Simulation summary

r²SCAN (VASP) predicts that N_As at the (111) extrinsic stacking fault in gallium arsenide (F-43m) (charge state 0) has a V_rel (far from the fault) of -28.8 Å3.
HSE06-D3(BJ)//r²SCAN+rVV10 with a ωB97M-V cluster correction gives the reaction SiH4(g) → SiH3* + H* (dissociative adsorption) at the two atoms of one dimer (bare Si and bare Si) on otherwise bromine-covered silicon (001)-(2×1) surface (slab model with a 2.36 nm² lateral cell) (remark: r2SCAN+rVV10 missed its lab check on barriers) an Ea (relative to the adsorbed state) of 0.36 eV, an apparent activation energy (TS relative to the separated reactants) of -0.28 eV, a backward reaction barrier of 2.15 eV and an energetic span δE, max(Ej − Ei) with state j after state i of 0.36 eV.
DFT (LDA) predicts that ZrO₂ (polar orthorhombic, No. 29) doped with Al on 3.12% of cation sites and F on 1.56% of anion sites (zero stress, one Zr₃₁AlO₆₃F SQS supercell, coherent switching path through the t-phase) (remark: not checked against measurements) has a ferroelectric switching barrier of 35.9 meV per formula unit, an energy difference between the reversed and initial states at fixed dopant positions of 8.3 meV per formula unit and a spontaneous polarisation along c, taken as half the switched charge of 52.7 μC/cm2.
r²SCAN+rVV10 gives yttrium- and fluorine-doped tetragonal ZrO₂ (space group P42/nmc) with Y on 12.5% of the cation sites and F on 6.25% of the anion sites (0 GPa, Zr₂₈Y₄O₆₀F₄ quasirandom supercell, single configuration) (remark: not checked against measurements) a pseudocubic lattice parameter, shortest axis of 5.128 Å, an intermediate pseudocubic lattice parameter of 5.131 Å and a longest pseudocubic lattice parameter of 5.226 Å.
r²SCAN+rVV10 gives Ba-doped antipolar orthorhombic Pbca ZrO₂ with 3.12% Ba on the cation sites and 1.56% charge-compensating O vacancies on the O sites (in-plane cell vectors of the polar phase's (111) plane scaled by +2% biaxial strain, own orientation of lowest energy, one special quasi-random Zr₃₁BaO₆₃ cell) (remark: not checked against measurements) a pseudocubic lattice parameter, shortest axis of 5.099 Å, an intermediate pseudocubic lattice parameter of 5.154 Å and a longest pseudocubic lattice parameter of 5.329 Å.
CCSD(T)//ωB97X-D3(BJ) predicts that the gas-phase ligand-exchange reaction BBr₃ + Al(CH₃)₃ → BBr₂CH₃ + Al(CH₃)₂Br (remark: not checked against measurements; its basis overbinds saddles with such heavy atoms, so the barrier is probably too low) has an enthalpy of activation at 298 K (singlet pathway, from separated reactants) of 2.1 kJ mol⁻¹.
DFT (r2SCAN) gives N on C's site next to interstitial O in 4H-SiC (P63mc) (4H polytype, charge +1, Cs symmetry) a length of the defect's O-C bond of 1.421 Å, a mean N–Si distance (defect N to 3 Si neighbours) of 1.843 Å and a total magnetic moment (spin contribution) of 0 μ_B.
optB88-vdW//rev-vdW-DF2 predicts that the dissociation step *CHCHCCO → *CHCHC + *CO on the (10-15) facet of Ru (remark: the same calculation in rev-vdW-DF2 missed its lab check) has a barrier height from the adsorbed reactant to the transition state of 0.58 eV.